Crystal, Space group, Case, Functional, Result
Sr-Ga-Sn compound SrGa₃Sn, Imm2, recoil-free γ-ray resonance absorption by tin-119, r²SCAN, isomer shift at Sn nuclei (CaSnO₃ or SnO₂ standard) 1.89 mm/s; tin quadrupole splitting Δ -0.27 mm/s; V_zz at the Sn nucleus 3.23 ×10²¹ V/m²; η_Q(Sn) 0.14
Ti-Pd-Sn compound Ti₂Pd₂Sn, Cmcm, recoil-free γ-ray resonance absorption by tin-119, r²SCAN, isomer shift at Sn nuclei (CaSnO₃ or SnO₂ standard) 1.58 mm/s; tin quadrupole splitting Δ 0.75 mm/s; V_zz at the Sn nucleus -8.37 ×10²¹ V/m²; η_Q(Sn) 0.69
rubidium magnesium tin fluoride (Rb₂MgSnF₆), Fm3̄m, recoil-free γ-ray resonance absorption by tin-119, r²SCAN, isomer shift at Sn nuclei (CaSnO₃ or SnO₂ standard) 4.56 mm/s; tin quadrupole splitting Δ 0.00 mm/s
Sr-Au-Al-Sn compound Sr₂Au₄Al₃Sn, P4̄m2, recoil-free γ-ray resonance absorption by tin-119, r²SCAN, isomer shift at Sn nuclei (CaSnO₃ or SnO₂ standard) 1.82 mm/s; tin quadrupole splitting Δ 0.67 mm/s; V_zz at the Sn nucleus -8.04 ×10²¹ V/m²; η_Q(Sn) 0.00